First-principles data

Cs$_2$TlCl$_5$ (cesium thallium chloride) in No. 107
functional: PBEsol
hole mass (harmonic mean over directions): 2.017 m_e
shear modulus (Hill average): 2.55 GPa
Young's modulus (Hill average): 7.05 GPa
elastic constant C11: 14.39 GPa
elastic constant C12: 7.29 GPa

Lu$_2$Sc$_2$S$_3$O$_4$ in No. 38
functional: PBEsol
hole mass (harmonic mean over directions): 0.740 m_e
shear modulus (Hill average): 53.90 GPa
Young's modulus (Hill average): 139.7 GPa
highest zone-centre vibration of the computed cell: 569.7 cm⁻¹
energy of mixing from Lu4S3O4 and Sc4S3O4 in the Amm2 structure: -0.221 meV/atom
Poisson's ratio (Hill average): 0.296

BaSrTeBr$_2$ in No. 10
functional: TASK
hole mass (harmonic mean over directions): 1.132 m_e

LaTlSe2 in P63/mmc
functional: MN15-L
hole mass (harmonic mean over directions): 0.386 m_e